Compound, System, Functional, Remark, Weight of the assigned motion in the band [%]
alpha-cristobalite SiO2 (101) surface carrying 4.9 × 10¹⁴ single silanols/cm², "band of the skeletal bend at C bonded to three C and O (mixed with the skeletal bend at Hf bonded to two Cl and three O; rock of CH3 bonded to C; one mode per cell) at the reacting site after the step O-HfCl3* + tBuOH → O-HfCl2(OtBu)* + HCl (earlier: HfCl4 binds at O-H and loses Cl as HCl), 1.6 nm² supercell", r2SCAN+rVV10, the product may have lower forms, 37
β-Si3N4(0001) with 6.0 NH2 and 6.0 NH per nm², "band of the bend of NH bonded to two Si (mixed with the rock of NH2 bonded to Si; the lower in wavenumber of 2 such; one mode per cell) at the reacting site before the step N-MoF5* + N2H4 → N-MoF4(NHNH2)* + HF (earlier: MoF6 binds at N-H and loses F as HF; one surface proton had also moved), 1.5 nm² cell", r2SCAN+rVV10, -, 44
hydroxylated α-Al2O3(0001) (15.3 bridging OH/nm²), "band of the bend of OH bonded to two Al and Ti (mixed with the bend of OH bonded to two Al; the highest in wavenumber of 4 such; one mode per cell) at the reacting site after the step O-SiMe3* + TiCl4 → O-TiCl3* + SiMe3Cl (earlier: SiMe3(NMe2) binds at O-H and loses NMe2 as HNMe2), 1.4 nm² supercell", r2SCAN+rVV10, the product may have lower forms, 64
clean (0001) surface of ruthenium, "band of the skeletal bend at CH bonded to two C, Pt and Ru (mixed with the bend of CH bonded to two C, Pt and Ru; the higher in wavenumber of 2 such; one mode per cell) at the reacting site after the step Pt(MeCp)Me3 → C9H15Pt* + H* (Pt(MeCp)Me3 dissociates at a C-H bond of the ring's methyl), 1.0 nm² supercell", r2SCAN+rVV10, the product may have lower forms, 21
clean (111) surface of iridium, "band of the rock of CH3 bonded to Pt (mixed with the bend of CH bonded to two C and Pt; 5 modes per cell) at the reacting site after the step Pt(MeCp)Me3 → Pt(MeCp)Me2* + Me*, 1.0 nm² supercell", r2SCAN+rVV10, "other bonds also changed, which the equation doesn't show; the product may have lower forms", 70
hydroxyl-terminated monoclinic HfO2(-111) with 2.3 terminal and 2.3 bridged OH per nm², "band of the antisymmetric deformation of CH3 bonded to C (mixed with the scissor of CH2 bonded to two C; 2 modes per cell) at the reacting site after the step O-H* + Si(nPr)Cl3 → O-Si(nPr)Cl2* + HCl, 1.3 nm² supercell", r2SCAN+rVV10, the product may have lower forms, 80
amorphous InGaZnO4 with 6.9 OH per nm², "band of the bend of OH bonded to Ga (2 modes per cell) at the reacting site before the step O-H* + O-SiH2(NHtBu)* → (O)2SiH2* + tBuNH2 (earlier: SiH2(NHtBu)2 binds at O-H and loses NHtBu as tBuNH2), 1.2 nm² cell", r2SCAN+rVV10, "one small patch, and a learned potential made the glass", 32